At the RPBE on r2SCAN+rVV10 geometries level, lone rhodium atom on a free-standing one-layer 1T-PtSe2 membrane with two Se vacancies, one in each face and as near each other as possible (remark: the same calculation in r2SCAN+rVV10 missed its lab check; a lower state that displaces an atom of the sheet isn't counted) shows a binding energy at the global-minimum site with respect to the free atom, positive if bound of 3.98 eV and an energy at the most stable site relative to an adatom on the pristine sheet of -1.49 eV.
At the rev-vdW-DF2//r2SCAN+rVV10 level, the reaction [C4H9S]* + Hf(NO3)4 → NO3* + [C4H9S]Hf(NO3)3 at a full inhibitor layer of butanethiol (bound by BuSH → C4H9S* + ½ H2; 5.7 per nm²) on bare Ru(0001) (1.57 nm² cell) (remark: not checked against measurements; from a constrained structure, not a true saddle; the adsorbed precursor is ionized, so this holds only at about one per cell) shows an activation barrier from the adsorbed state of 4.54 eV.
According to HISS + transition-state theory with r2SCAN prefactors, H interstitial in 2:2:1 (In:Ga:Zn) amorphous In-Ga-Zn oxide (168-atom sample no. 1) (remark: a learned potential made the glass; the activation energy is too high, to judge by measurements) has an effective activation energy of defect diffusion, charge state +1, 100 to 400 °C of 1.40 eV and a common logarithm of the pre-exponential diffusion constant D₀ in cm² s⁻¹, charge state +1, 100 to 400 °C of -0.6.
At the rev-vdW-DF2 level, the reaction AlH2(EtCp)* → AlH2* + (EtCp)* on Al/Ni-terminated NiAl(110) (remark: this method missed its lab check; the saddle has no imaginary mode on a rigid slab; the barrier may be far too high, as the path may not begin at the reactant's lowest pose; DFT didn't follow the whole path; the saddle is mainly another motion than the bond's breaking) shows an energy barrier for the surface reaction from the adsorbed initial state of 0.66 eV and a saddle-point energy with respect to the gaseous reactant of -1.60 eV.
At the ωB97M-V without VV10//ωB97X-D3(BJ) level, gaseous iPr-amd (name: the neutral radical of the N,N'-diisopropylacetamidinato ligand) (remark: not checked against measurements) shows a rotationally averaged electronic polarisability in the static limit of 18.3 Å^3.
According to PBE0-D3(BJ), the gas-phase reaction WOBr3 → WBr3 + O (remark: not checked against measurements) has a reaction enthalpy ΔrH at T = 298 K of 655.8 kJ mol⁻¹ and an entropy of reaction at 298 K and 1 bar of 129 J/(mol K).
According to ωB97X-D3(BJ), gaseous AlMe(dmae)⁺ (singlet, cation of: (2-dimethylaminoethoxo)(methyl)aluminium) has a q_Hirshfeld(Al) of 0.73 e, a Hirshfeld charge on the CH₃ ligand of -0.05 e and a Hirshfeld charge on the 2-dimethylaminoethoxo ligand of 0.32 e.
According to r2SCAN+rVV10, the reaction Zn(NMe3)* + 2 F* → Zn vacancy + ZnF2(NMe3)(g) at a top Zn atom (originally bonded to 4 F and 1 O) on fluorine-passivated wurtzite ZnO(10-10) with 11.9 fluorine atoms per nm² (1.34 nm² cell) (remark: not checked against measurements; a state may be metastable; the surface is metastable, as it has a lower form) has an etch product desorption energy of 2.88 eV.
At the HSE06 level, the Va_O–Va_Hf complex in polar orthorhombic HfO2 (Pca21, #29) (in its lowest form at each charge) (remark: not checked against measurements) shows a shift of the defect formation energy on -1.5% hydrostatic volume change, q = -2, Fermi level pinned at the valence band maximum of 120 meV, a shift of the defect formation energy on +1.5% hydrostatic volume change, q = -2, Fermi level pinned at the valence band maximum of -132 meV, a strain-induced shift in formation energy under -2% in-plane biaxial strain on (001), q = -2, EF = E_VBM of -134 meV, a strain-induced shift in formation energy under +2% in-plane biaxial strain on (001), q = -2, EF = E_VBM of -112 meV, a ΔE^f (q = -2, EF = Ev, σ ∥ [100], ε = -1%) of -26 meV and a ΔE^f (q = -2, EF = Ev, σ ∥ [100], ε = +1%) of 10 meV.
At the HSE06 on r2SCAN+rVV10 geometries level, Lu-doped layered hexagonal AlN (8.33% of cation sites, layers held flat) (clamped to the wurtzite phase's (0001) plane at +3% biaxial strain, one quasi-random Al44Lu4N48 cell) (remark: not checked against measurements) shows a relative energy (wurtzite film = 0) of 200.2 meV per formula unit.
According to B2GP-PLYP-D3(BJ)//ωB97X-D3(BJ), the gas-phase dissociative electron attachment e⁻ + 1-C4H8 → allyl⁻ + CH3 (parent molecule: 1-butene, allyl: allyl radical) (remark: not checked against measurements) has a thermochemical threshold at 0 K of 2.62 eV.
At the PBEsol level, w-AlN:Lu with Lu at 16.7% of cation sites (stress-free, one quasi-random Al40Lu8N48 cell) (remark: not checked against measurements) shows a unit-cell parameter a of 3.214 Å and a unit-cell edge c of 5.049 Å.
At the HSE06 level, Br on O's site in alpha-quartz SiO2 (P3221) (remark: a further charge may be stable; this method missed its lab check) shows a highest stable defect charge state of 1 e and a lowest stable charge state of -1 e.
At the scalar-relativistic ωB97M-V level, a pair of neutral V and Ag atoms in vacuum (lowest electronic state found, relative to the separate atoms) (remark: not checked against measurements) shows an energy relative to the separated atoms at R = 1.2 Å of 52.34 eV, an energy relative to the separated atoms at R = 1.3 Å of 34.26 eV, an energy relative to the separated atoms at R = 1.4 Å of 22.39 eV, an energy relative to the separated atoms at R = 1.5 Å of 14.55 eV, an energy relative to the separated atoms at R = 1.6 Å of 9.409 eV and an energy relative to the separated atoms at R = 1.8 Å of 3.568 eV.
At the RPBE + transition-state theory with a kT/h prefactor level, an O vacancy near the interface of La-doped HfO2/SiO2 on Si(001) (0.2 Å into the amorphous HfO2 from interface 2, the first interface of SiO2 with HfO2, total charge 0, reaction: the O vacancy + H2 → 2 H on its cations) (remark: one path at one site in one model; the bonds that change differ from those named; not checked against measurements) shows a log10(k_forward [s⁻¹]), ZPE included, at 125 °C of 10.4, a log10(k_forward [s⁻¹]), ZPE included, at 400 °C of 11.7, a log10 of the reverse-reaction rate per second with zero-point vibrational energy correction, 125 °C of 7.8 and a log10 of the reverse-reaction rate per second with zero-point vibrational energy correction, 400 °C of 10.1.
At the scalar-relativistic r2SCAN level, a pair of neutral Co and Pb atoms in vacuum (lowest electronic state found, spin-unrestricted) shows a 2M_S at R = 1.4 Å of 1, a 2M_S at R = 1.5 Å of 1 and a 2M_S at R = 1.6 Å of 1.